Calculated properties

compound & symmetry & system & method & result \\
\hline
aluminum sulfide (Al$_{2}$S$_{3}$) & R$\bar{3}$, #148 & temperature: 300 & Boltzmann equation in PET-MAD, on a structure that the potential relaxed and DFT didn't & relative coherence contribution to the lattice thermal conductivity at 300 K (BTE, machine-learned potential) 6.86 %; 4ph share of the total scattering rate of heat-carrying phonons at 300 K (phonon BTE with an ML potential) 3.4 %; mean free path above which phonons carry half of the heat at 300 K (Boltzmann transport, machine-learned potential) 21.4 nm; phonon thermal conductivity along a at 300 K from the BTE with MLIP force constants 7.36 W/m-K; MLIP-BTE κ$_{l}$ ∥ b at 300 K 7.36 W/m-K; lattice thermal conductivity κ$_{L}$ in the c direction at 300 K from the phonon BTE with a machine learning interatomic potential 4.90 W/m-K \\
Y3InN & Pm-3m & - & r2SCAN & λ × mean-squared phonon energy from r2SCAN (SOC correction included, if any) 162 meV²; ω$_{log}$ (r2SCAN, with any SOC correction) 21.4 meV \\